According to HSE06, a neutral La vacancy in LaPt2ZnSi in P4/nmm (30-atom cell, from the pure elements) (remark: doubtful: it includes the strain energy of another functional's geometry) has a formation energy of 4.2 eV.